Simulation summary

Formula; Space group; System; Functional; Remark; Surface energy [J/m2]; measured
(1 0 0)-oriented Mg5Se2Te3 surface; C2/m; 18.3 Å slab; CHGNet 0.3.0 (machine-learned potential); -; 0.14; -
(1 1 0)-oriented bcc Ta surface; -; 13.9 Å slab; LDA (VWN); doubtful: it includes the strain energy of another functional's geometry; 2.66; Ta (bcc, Im-3m): mean surface energy 2.8 J/m²
(1 1 1)-oriented PdMg3 surface; Pm-3m; 9.6 Å slab; EAM (force field); -; 0.57; -
(1 0 0)-oriented LaCuAl3 surface; I4mm; 6.5 Å slab; DFT-PBEsol; doubtful: it includes the strain energy of another functional's geometry; 1.43; -